Computed values

| Crystal | Space group | System | Method | Result |
|---|---|---|---|---|
| Fe₉WVTi | R3m | - | PBEsol+DMFT | largest long-lived d-shell local moment in the paramagnetic state 0.719 Bohr magnetons; highest instantaneous on-site magnetic moment of the d electrons 1.903 Bohr magnetons; effective mass enhancement 1.770 |
| CoCa₂Si₂O₇ | P4̄2₁m | yttrium incorporated on the calcium sublattice (Y_Ca), site fraction 1/8 | PBEsol+DMFT | largest long-lived d-shell local moment in the paramagnetic state 2.882 Bohr magnetons; highest instantaneous on-site magnetic moment of the d electrons 2.904 Bohr magnetons |
| AlCo₂Ir | - | slab model of the (110) surface, thickness ≈ 7 Å, Ag substituted for the outermost Al | PBEsol+DMFT | largest long-lived d-shell local moment in the paramagnetic state 0.795 Bohr magnetons; highest instantaneous on-site magnetic moment of the d electrons 1.631 Bohr magnetons; effective mass enhancement 1.771 |
| Ti2Mn4Al3 | P-3m1 | neutral Ti-on-Al antisite (next to 8 Mn and 6 Ti), 36-atom cell | PBEsol+DMFT | largest long-lived d-shell local moment in the paramagnetic state 1.029 Bohr magnetons; highest instantaneous on-site magnetic moment of the d electrons 2.147 Bohr magnetons |